Computed values

When Zr2Al3Si2 in C2/m is calculated with r2SCAN meta-GGA, the product of resistivity and electron mean free path along the least favourable axis is 18.2 ×10⁻¹⁶ Ω m².
We ran r2SCAN meta-GGA on VNi9Si2 in #123 and found that its product of resistivity and electron mean free path along the least favourable axis is 63.3 ×10⁻¹⁶ Ω m² and its transport spin polarization Pt is 14 %.
When Ti6FeCo in I4/mmm is calculated with r2SCAN meta-GGA, the product of resistivity and electron mean free path along the least favourable axis is 17.5 ×10⁻¹⁶ Ω m² and the transport spin polarization Pt is -12 %.
When Mg2PdIn8 in #123 is calculated with r2SCAN meta-GGA, the product of resistivity and electron mean free path along the least favourable axis is 15.3 ×10⁻¹⁶ Ω m².
When TaVMo3 in #63 is calculated with r2SCAN meta-GGA, the product of resistivity and electron mean free path along the least favourable axis is 10.4 ×10⁻¹⁶ Ω m².
We ran r2SCAN meta-GGA on TbNiGa2 in Cmcm and found that its product of resistivity and electron mean free path along the least favourable axis is 25.5 ×10⁻¹⁶ Ω m².
We ran r2SCAN meta-GGA on Sc2Ni2Rh4B in #139 and found that its product of resistivity and electron mean free path along the least favourable axis is 17.4 ×10⁻¹⁶ Ω m² and its transport spin polarization Pt is -18 %.
We ran r2SCAN meta-GGA on Mg3In13 in #123 and found that its product of resistivity and electron mean free path along the least favourable axis is 13.2 ×10⁻¹⁶ Ω m².